Computed values

Crystal; System; Theory; Remark; Result
halite-type GaN with gadolinium replacing 4.17% of the host cations; cell and ions relaxed to zero stress, single Ga46Gd2N48 SQS cell; r2SCAN; "the same calculation in HSE06 missed its lab check; 4f levels left out"; theoretical band gap (counting any defect levels) 0.96 eV
gas-phase dissociative ionization e⁻ + InMe2(OMe) → InMe(OMe)⁺ + CH3 + 2 e⁻; -; r2SCAN-D4//ωB97X-D3(BJ); not checked against measurements; thermochemical threshold energy at 0 K 9.00 eV
pair of neutral H and Al atoms in vacuum; collision treated classically, repulsive wall only, lowest state found, as a function of relative translational energy; scalar-relativistic ωB97M-V; not checked against measurements; "momentum-transfer cross section (at 100 eV) 0.641 Å²; momentum-transfer cross section (at 300 eV) 0.226 Å²; momentum-transfer cross section (at 1000 eV) 0.0631 Å²"
amorphous multicomponent oxide with In, Ga and Zn cations in a mole ratio of 3:2:1; O atom (bonded to 1 In and 2 Ga at 1.85 to 2.16 Å), quenched sample no. 2, free of defects; LAK on r2SCAN geometries; "such values missed their lab check; a learned potential made the glass"; quadrupole coupling C_Q of ¹⁷O -4.44 MHz